DFT results

MgInGaS₄ in #91
functional: r2SCAN
calculated band-gap energy: 1.50 eV